{"formula": "Sr2Ag2Al", "sg": "Immm", "xc": "r²SCAN", "electron-phonon interaction constant lambda": 0.339, "conduction-electron mean free path at 300 K [nm]": 7.347}
{"formula": "27R-SiC", "sg": "R3m", "case": "+3% uniaxial strain along [1-100]", "xc": "vdW-DF-C09", "calculated band gap [eV]": 1.74, "expt.": "unstrained SiC (phase not stated): band gap 2.86 eV (298 K, one of two polymorphs)"}
{"formula": "cubic barium osmium indium oxide Ba₂OsInO₆", "sg": "Fm3̄m", "xc": "PBEsol+SOC", "remark": "not the ground state", "maximum site-projected spin moment [μB]": 1.738, "largest magnitude of the atomic orbital moment μL [μB]": 0.144}
{"formula": "trigonal cesium lead fluoride Cs₂PbF₆", "sg": "P3̄m1", "xc": "vdW-DF3-opt2", "minimum optical phonon frequency ω_min at the Γ point (imaginary modes negative) [cm-1]": 61.89}
{"formula": "monoclinic YSeO₃F", "sg": "P2₁/m", "case": "-0.75% [100] uniaxial strain", "xc": "PET-MAD-S 1.6 (machine-learned potential)", "V/N [A^3/atom]": 16.7}
{"formula": "trigonal KNaSeS", "sg": "P3m1", "xc": "GGA-PBEsol", "remark": "doubtful: two programs disagree under PBEsol", "harmonic average of the effective mass of holes over crystal directions [m_e]": 1.160, "elastic stiffness constant C44 [GPa]": -84.19}
{"formula": "monoclinic lead tin zinc telluride PbSn₂ZnTe₄", "sg": "C2/m", "case": "constrained to the CdSn₂ZnTe₄ lattice", "xc": "GGA-PBEsol", "density of states within about 0.2 eV of the Fermi energy [states/eV per atom]": 0.233}
{"formula": "Ca2PtAuP2", "sg": "Amm2", "xc": "GGA-PBEsol", "calculated band gap [eV]": 0.00}
{"formula": "IrZnCuGa", "sg": "F-43m", "xc": "MS0", "ΔHf [eV per atom]": -0.11}
{"formula": "ScRhTe", "sg": "F-43m", "case": "+1.5% biaxial strain in the (001) plane", "xc": "GGA-PBEsol", "V/N [A^3/atom]": 20.6}
{"formula": "tetragonal AlZnBO₄", "sg": "I4̄", "case": "-0.8% (001) biaxial strain", "xc": "r²SCAN", "V/N [A^3/atom]": 10.0}
{"formula": "monoclinic SrH₂PbO₂Br₂", "sg": "Cm", "xc": "GGA-PBEsol", "ΔHf [eV per atom]": -1.63}